First-principles data

SrY4Si3O13 (P63); r²SCAN; m*_DOS (electrons) 6.8 m_e; Nc at 300 K 4.5e+20 cm⁻³; E_CB2 − E_CB1 0.00 eV; mh* 4.1 m_e; valence-band density-of-states effective mass 7.3 m_e; effective DOS Nv (T = 300 K) 5e+20 cm⁻³
monoclinic LaMnPoO6 (C2/c, No. 15); r2SCAN+U; m*_DOS (electrons) 1.3 m_e; Nc at 300 K 3.7e+19 cm⁻³; energy separation to the next conduction band of the same spin 0.04 eV; mh* 3.6 m_e; valence-band density-of-states effective mass 4.3 m_e; effective DOS Nv (T = 300 K) 2.2e+20 cm⁻³
C6H10INO2 (P-1); r2SCAN+rVV10; m*_DOS (electrons) 5.2 m_e; Nc at 300 K 3e+20 cm⁻³; E_CB2 − E_CB1 0.58 eV; mh* 5.1 m_e; valence-band density-of-states effective mass 6.0 m_e; effective DOS Nv (T = 300 K) 3.7e+20 cm⁻³
rhombohedral KTl2ScCl6 (R-3, No. 148); r2SCAN+rVV10; m*_DOS (electrons) 7.5 m_e; Nc at 300 K 5.1e+20 cm⁻³; E_CB2 − E_CB1 0.00 eV; mh* 3.6 m_e; valence-band density-of-states effective mass 5.5 m_e; effective DOS Nv (T = 300 K) 3.2e+20 cm⁻³
monoclinic Ag2FeSbO6 (P2_1/c, No. 14); r2SCAN+U; m*_DOS (electrons) 9.4 m_e; Nc at 300 K 7.2e+20 cm⁻³; energy separation to the next conduction band of the same spin 0.00 eV; mh* 8.0 m_e; valence-band density-of-states effective mass 8.8 m_e; effective DOS Nv (T = 300 K) 6.6e+20 cm⁻³
triclinic C14H14BrF3O2 (P-1, No. 2); r2SCAN+rVV10; m*_DOS (electrons) 3.1 m_e; Nc at 300 K 1.4e+20 cm⁻³; E_CB2 − E_CB1 0.14 eV; mh* 15 m_e; valence-band density-of-states effective mass 11 m_e; effective DOS Nv (T = 300 K) 9.5e+20 cm⁻³
WCl6 (R-3); r2SCAN+rVV10; m*_DOS (electrons) 2.8 m_e; Nc at 300 K 1.2e+20 cm⁻³; E_CB2 − E_CB1 0.16 eV; mh* 3.8 m_e; valence-band density-of-states effective mass 16 m_e; effective DOS Nv (T = 300 K) 1.6e+21 cm⁻³
MgCoF5 (C2/c); r2SCAN+U; m*_DOS (electrons) 21 m_e; Nc at 300 K 2.5e+21 cm⁻³; energy separation to the next conduction band of the same spin 0.00 eV; mh* 12 m_e; valence-band density-of-states effective mass 11 m_e; effective DOS Nv (T = 300 K) 9.6e+20 cm⁻³